Calculated properties

Task: estimate the r2SCAN+rVV10 result for an N atom (in C6H20AlN3; bonded to H, 2 C and Al; donating an H bond to O; N-C 1.48 to 1.49 Å, N-Al 1.98 Å) of reacted Al(NMe2)3 (turned into C6H20AlN3 (with H2 from the slab, on O)) on α-quartz SiO2(0001) with 9.7 geminal silanols per nm² (coverage 0.70 per nm²) (remark: other products may be lower).
Answer: interatomic distance between bonded N and H atoms 1.02 angstrom, r(H···O) as hydrogen-bond donor 2.12 angstrom and z coordinate relative to the highest non-hydrogen atom of the slab without adsorbate 2.0 angstrom